DFT-HSE06 predicts that rhombohedral Ra2NCl (R-3m) has a calculated least direct gap of 1.81 eV, a calculated band gap with spin-orbit coupling of 1.59 eV and a calculated least direct gap with spin-orbit coupling of 1.74 eV.
DFT-HSE06 predicts that Tl3VS4 (I-43m) has a calculated least direct gap of 2.73 eV, a calculated band gap with spin-orbit coupling of 2.70 eV and a calculated least direct gap with spin-orbit coupling of 2.70 eV. In experiments on it, the optical gap is 1.8 eV (optical transmittance edge) and the band gap is 1.76 eV (cubic, photoconductivity).
DFT-HSE06 gives monoclinic Rb3GdI4Br2 (C2) a calculated least direct gap of 4.55 eV and a calculated band gap with spin-orbit coupling of 4.12 eV.
DFT-HSE06 predicts that orthorhombic Cs2MnP2O7 (Pnma) has a calculated least direct gap of 5.02 eV.
DFT-HSE06 gives Ga2V3O8 (C2/c) a calculated least direct gap of 2.00 eV.
r2SCAN+rVV10 gives monoclinic Rb2LiBP2 (C2/m) a calculated least direct gap of 2.10 eV.
DFT-HSE06 predicts that monoclinic MgC2O4 (P2_1/c) has a calculated least direct gap of 5.30 eV and a calculated band gap with spin-orbit coupling of 5.30 eV.
DFT-HSE06 predicts that Pr3RuI3 (P21/m) (remark: 4f levels left out) has a calculated least direct gap of 0.38 eV.